Simulation summary

According to HSE, interstitial Cd in diamond cubic Si (Fd-3m) (net spin 1 μB at charge +1 and 0 μB at charge 0, in a metastable form at charge 0) (remark: one charge is never the lowest (negative U); such values missed their lab check) has a relaxation energy (charge +1, from the geometry of charge 0) of 0.01 eV, a Huang Rhys factor (charge +1, from the geometry of charge 0) of 0.24, an effective phonon energy (charge +1, along the +1/0 configuration coordinate) of 32 meV, a relaxation energy (charge 0, from the geometry of charge +1) of 0.01 eV, a Huang Rhys factor (charge 0, from the geometry of charge +1) of 0.24 and an effective phonon energy (charge 0, along the +1/0 configuration coordinate) of 31 meV.

According to r2SCAN with semicore states, an O atom (bonded to 2 In and 1 Ga at 1.83 to 2.30 Å) in a-In–Ga–Zn–O with cation ratio In:Ga:Zn = 10:1:1 (undefected host, quenched structure no. 3) (remark: such values missed their lab check; a learned potential made the glass) has a quadrupole coupling C_Q of ¹⁷O of 4.52 MHz.

At the r2SCAN+rVV10//rev-vdW-DF2 level, the elementary step Mo(NH3)(CO)* → Mo(NH3)* + CO* on the Mo/N termination of β-Mo2N(001) (remark: the same calculation in rev-vdW-DF2 missed its lab check) shows an activation barrier from the adsorbed reactant of 0.55 eV.

At the r2SCAN-D4//ωB97X-D3(BJ) level, the gas-phase dissociative ionization e⁻ + Ca(allyl)2 → Ca(allyl) + allyl⁺ + 2 e⁻ (remark: not checked against measurements) shows a thermochemical threshold energy at 0 K of 10.74 eV.

At the scalar-relativistic ωB97M-V level, an isolated neutral Cl–Ir atom pair (lowest electronic state found, classical scattering, repulsive part of the potential, vs. center-of-mass energy) (remark: not checked against measurements) shows a momentum-transfer cross section (at 100 eV) of 4.02 Å², a momentum-transfer cross section (at 300 eV) of 2.59 Å², a momentum-transfer cross section (at 1000 eV) of 1.41 Å² and a momentum-transfer cross section (at 3000 eV) of 0.727 Å².

At the rev-vdW-DF2//r2SCAN+rVV10 level, the reaction 1/2 Cl2(g) → Cl(surface) on Cl-adsorbed Pd(110) (θ = 2.3 Cl/nm², initially adsorbate-free surface) (surface area of 0.86 nm² per cell) (remark: r2SCAN+rVV10 missed its lab check; its electronic state is in doubt; r2SCAN+rVV10's magnetism here may be an artefact) shows a mean reaction energy (from zero up to this coverage) of -1.94 eV and a mean reaction energy (from 1.2 per nm² up to this coverage) of -1.92 eV.

According to PBEsol (partly with r2SCAN force constants) + T-matrix and Boltzmann transport, S substituting for O (S_O) in zincite (zinc monoxide) (neutral, defect concentration 1 × 10²⁰ cm⁻³) (remark: the same calculation in r2SCAN missed its lab check; the longest shear waves are probably too slow) has a mean phonon-defect scattering rate from the mass change alone (0.5 THz) of 0.00075 ns⁻¹ and a mean phonon-defect scattering rate from the mass change alone (1 THz) of 0.011 ns⁻¹.

According to r2SCAN+rVV10, zinc- and silicon-codoped wurtzite AlN, with 16.7% and 16.7% of cation sites occupied, respectively (film orientation (0001), -3% biaxial strain, Al32Zn8Si8N48 simulation cell, one quasi-random structure) has an effective coordination number of N of 3.7 and a mean bond length of N of 1.841 Å.